DFT results

| crystal | symmetry | theory | volume [Å³ per atom] |
|---|---|---|---|
| Sc2Ga2SbN5 | I-4m2 | DFT-PBEsol | 13.8 |
| ZrPCl | P-4m2 | DFT (LDA) | 20.3 |